BiIn<sub>2</sub>LiSe<sub>2</sub> (space group I-4m2, No. 119)
functional: r2SCAN+SOC
energy of formation: -0.66 eV/atom